| Crystal | Space group | System | Theory | Remark | Result |
|---|---|---|---|---|---|
| AlB2-type yttrium diboride | - | +2% isotropic strain within the (0001) plane | r2SCAN meta-GGA | without LO-TO splitting | maximum zone-center phonon frequency (no LO-TO splitting) 597 1/cm |
| NaBaTiBiO6 | #216 | 6 GPa | r2SCAN meta-GGA | - | a-axis length 8.000 angstrom; crystallographic density Dx 6.658 g/cm3; nearest-neighbor distance averaged over all atoms 2.129 angstrom; minimum first-shell distance around Na 2.829 angstrom; maximum first-shell Na–neighbour separation r_max 2.829 angstrom; ΔV/V0 -3.513 % |